compound, symmetry, system, functional, result
NbPtS4, -, "2D sheet, +4.8% biaxial strain in its plane", DFT (PBE), mean distance to the nearest neighbour 2.455 Å; height between the outermost atoms 2.648 Å; shortest distance from Nb to its first shell of neighbours 2.482 Å; longest distance from Nb to its first shell of neighbours 2.527 Å
orthorhombic ordered In0.625Ga0.375, Pmmm, +2.25% shear strain between [001] and [010], DFT (PBEsol), mean distance to the nearest neighbour 3.087 Å; shortest distance from Ga to its first shell of neighbours 3.059 Å; longest distance from Ga to its first shell of neighbours 3.462 Å
monoclinic ordered Mg0.25Zn0.75O, Cm, "+1% uniaxial strain along [001], other dimensions held", DFT (PBEsol), mean distance to the nearest neighbour 1.976 Å; shortest distance from Mg to its first shell of neighbours 1.966 Å; longest distance from Mg to its first shell of neighbours 1.983 Å
cubic Li2AgAl, F-43m, on the lattice of Li2AgIn, DFT (PBEsol), mean distance to the nearest neighbour 2.806 Å; mean distance from the Al site to its 8 nearest neighbours 2.806 Å
gallium monosulfide, -, "2D sheet, -0.8% uniaxial strain in its plane, at right angles to a shortest lattice vector", DFT (PBE), mean distance to the nearest neighbour 2.351 Å; height between the outermost atoms 4.654 Å; shortest distance from S to its first shell of neighbours 2.351 Å; longest distance from S to its first shell of neighbours 2.357 Å; transverse strain in the plane 0.197 %
beta-manganese(II) pyrovanadate, -, "+3% biaxial strain in the (100) plane, other dimensions held", DFT (r2SCAN), mean distance to the nearest neighbour 1.815 Å; shortest distance from Mn to its first shell of neighbours 2.119 Å
ordered WTe1.5S0.5, -, "2D sheet, +1.5% biaxial strain in its plane", DFT (PBEsol), mean distance to the nearest neighbour 2.560 Å; height between the outermost atoms 3.715 Å; shortest distance from W to its first shell of neighbours 2.401 Å; longest distance from W to its first shell of neighbours 2.735 Å
Na2Nb2O3Se3, R3, on the lattice of Na2Nb2O3S3, DFT (PBE), mean distance to the nearest neighbour 2.204 Å; mean distance from the Se site to its first shell of neighbours 2.407 Å
monoclinic TiSn3S4Se4, Cm, "+3% uniaxial strain along [100], other dimensions held", DFT (r2SCAN), mean distance to the nearest neighbour 2.558 Å; shortest distance from Ti to its first shell of neighbours 2.397 Å; longest distance from Ti to its first shell of neighbours 2.707 Å
Ca2CuO2Br2, -, "2D sheet, +2.4% biaxial strain in its plane", DFT (PBEsol), mean distance to the nearest neighbour 2.381 Å; height between the outermost atoms 5.847 Å; shortest distance from Br to its first shell of neighbours 2.923 Å; longest distance from Br to its first shell of neighbours 3.097 Å
rhombohedral TaHfCN, R3m, on the lattice of TaNbCN, DFT (PBEsol), mean distance to the nearest neighbour 2.195 Å; mean distance from the Hf site to its 6 nearest neighbours 2.230 Å
PtSe, -, "2D sheet, on the lattice of PtTe", DFT (r2SCAN), mean distance to the nearest neighbour 2.499 Å; height between the outermost atoms 3.557 Å; mean distance from the Se site to its 3 nearest neighbours 2.499 Å
Y2Te2Se, -, sheet, DFT (PBEsol), mean distance to the nearest neighbour 2.951 Å; height between the outermost atoms 6.874 Å; lattice constant a 4.199 Å; mean distance from the Y site to its 6 nearest neighbours 2.972 Å
rhombohedral ZrTaHf2N4, R-3m, on the lattice of ZrTaNb2N4, DFT (PBEsol), mean distance to the nearest neighbour 2.198 Å; mean distance from the Hf site to its 6 nearest neighbours 2.197 Å
Ba3Sn2, P43212, "+1% uniaxial strain along [001], other dimensions held", DFT (r2SCAN), mean distance to the nearest neighbour 3.343 Å; shortest distance from Ba to its first shell of neighbours 3.538 Å; longest distance from Ba to its first shell of neighbours 4.671 Å
ScYAl2O6, P-3m1, "-3% biaxial strain in the (0001) plane, other dimensions held", DFT (PBE), mean distance to the nearest neighbour 1.909 Å; shortest distance from O to its first shell of neighbours 1.833 Å; longest distance from O to its first shell of neighbours 1.881 Å